Q: What does r2SCAN give for CdMgSe2 (No. 122) (remark: doubtful: it includes the strain energy of another functional's geometry)?
A: The heat of formation is -1.11 eV atom⁻¹.

Task: estimate the rVV10 result for a two-dimensional structure of SSeSnZn (No. 160) (1-layer-thick film) (remark: doubtful: it includes the strain energy of another functional's geometry).
Answer: heat of formation -0.45 eV atom⁻¹